Mg<sub>3</sub>I<sub>5</sub>Cl in P31m, no. 157
functional: r2SCAN meta-GGA
remark: doubtful: it includes the strain energy of another functional's geometry
enthalpy of mixing ΔH<sub>mix</sub> from the P-3m1 end members MgI<sub>2</sub> and MgCl<sub>2</sub>: 18.78 meV/atom